HSE06+D3 gives monoclinic SbSeS in #8 a mixing energy relative to SbSe₂ and SbS₂ in the C2/m structure of 9.987 meV per atom.